Simulation summary

When La2PdGa10 (I4/mmm) is calculated with vdW-DF3-opt1 (remark: doubtful: it includes the strain energy of another functional's geometry), the E_f is -0.54 eV per atom.
We ran HSE06 hybrid DFT on a neutral vacancy on the tungsten sublattice (next to 4 Mo, 2 Ta and 2 W) in Ta4W3Mo4 intermetallic (C2/m, monoclinic) (44-atom cell) and found that its mean density of states in a window of roughly ±0.4 eV centred on EF is 0.515 states/eV per atom.